Al₅GaP₃As₃ (P1), Sb_As (site 2 of 3), 1 in 6 / PBE+D3 (remark: doubtful: it includes the strain energy of another functional's geometry) / substitutional energy 0.74 eV